Computed values

| Crystal | Space group | Method | Largest atomic moment [μB] | Magnetisation [T] | Size of the spin polarisation at Fermi level [%] | Lead of parallel spins over the best other order [meV per magnetic atom] |
|---|---|---|---|---|---|---|
| Zr2TiS3Br3 | Pmmn | r²SCAN+rVV10 | 0.59 | 0.00 | 0.00 | -11 |